Computed values

When In substituting for Cr (site 1 of 2) in orthorhombic Cr₃C₂ [Cmcm, #63] (1 in 18) is calculated with HSE06, the density of states within about 0.4 eV of the Fermi level is 0.423 states/eV per atom.

We ran r2SCAN+SOC on a neutral Au-site vacancy in tetragonal Y₂Au₂In [P4/mbm, #127] (30-atom cell) and found that its density of states within about 0.4 eV of the Fermi level is 0.578 states/eV per atom.